Calculated properties

| crystal | system | method | average surface energy [J/m2] | mean tensile surface stress τ (in-plane average) [N/m] |
|---|---|---|---|---|
| Laves phase U2Fe3Ge | (10-11) slab, half a plane of UFe termination above Ge and, on the other side, half a plane of UFe termination above U | r2SCAN | 1.75 | 1.2 |